Formula & Space group & Method & Unscreened plasma energy of free electrons [eV] & Least unscreened plasma energy over polarisations [eV] & Lowest plasmon [eV] & Sunlight absorbed by an opaque piece [%] & Daylight through a 10 nm film [%] & Width of hyperbolic range [eV] \\
\hline
ScHfP$_{2}$ & I4$_{1}$/amd & r2SCAN meta-GGA & 5.32 & 4.74 & 18.85 & 51 & 44 & 0.00 \\